2×2 Ga adatom structure of clean GaN(000-1), neutral Sc atom on Ga's site, 1.05 nm² cell; RPBE//r2SCAN+rVV10 (remark: r2SCAN+rVV10 missed its lab check); L6-to-adatom-site segregation energy, negative if favourable: -1.57 eV; segregation energy from the 6th to the 2nd atomic layer, negative if favorable: -1.21 eV; segregation energy from the sixth to the fourth atomic layer, negative if favourable: -0.06 eV
HfO2 in the tetragonal P42/nmc structure with Ho replacing 18.8% of the cations, charge-balanced by vacancies on 4.69% of the O sites, stress-free, one quasi-random Hf26Ho6O61 cell; HSE06 (remark: not checked against measurements; the tetragonal cell is distorted, and is tetragonal only on average; nearer to cubic than to tetragonal); smallest pseudocubic lattice constant: 5.121 Å; b_pc (a_pc ≤ b_pc ≤ c_pc): 5.129 Å; long-axis lattice parameter of the pseudocubic cell: 5.153 Å
amorphous In-Ga-Zn oxide (In:Ga:Zn = 4:2:3), Ga atom (bonded to 4 O; 3.39 Å from the defect) at interstitial H (charge -1; as a hydroxyl; nearest metals Zn at 2.4 Å, In at 2.7 Å, In at 2.8 Å, In at 2.8 Å and Ga at 3.4 Å); HSE06 on r2SCAN geometries (remark: such values missed their lab check; a learned potential made the glass; it may ionize in a larger cell; metals trap two of the electrons, and in HSE06 such forms are almost never as stable as charge +1; includes a lasting rearrangement of the glass); gallium-71 quadrupolar coupling C_Q: -14.8 MHz
amorphous In-Ga oxide (In:Ga = 1:1), O atom (bonded to 2 In and 1 Ga at 1.88 to 2.08 Å), defect-free, quenched sample 8; r2SCAN (remark: such values missed their lab check; a learned potential made the glass); C_Q(¹⁷O): 5.70 MHz; EFG asymmetry parameter η: 0.39